Simulation summary

the 180° domain wall on (010) in polar orthorhombic (Pca21) Hf0.5Zr0.5O2, with the tetragonal pattern reversed and the polar layers in register, which is locally Pbca, cations ordered in planes that alternate along b
functional: r²SCAN+rVV10
average length of the bonds formed by Hf within a ferroelectric domain: 2.144 Å
average length of the bonds formed by Zr within a ferroelectric domain: 2.160 Å
mean Hf bond length at the domain wall: 2.142 Å
mean Zr bond length at the domain wall: 2.158 Å
mean Zr bond length at the transition state for domain-wall motion: 2.159 Å
mean Hf bond length at the transition state for domain-wall motion: 2.223 Å

180° polarization domain wall on the (010) plane of orthorhombic HfO2 (space group No. 29, Pca2_1), with the tetragonal pattern reversed and the polar layers shifted by half a cell, strained across the polar axis by 0% along a and +1.5% along b
functional: r²SCAN+rVV10
average length of the bonds formed by Hf within a ferroelectric domain: 2.150 Å
mean Hf bond length at the domain wall: 2.150 Å
mean Hf bond length at the transition state for domain-wall motion: 2.153 Å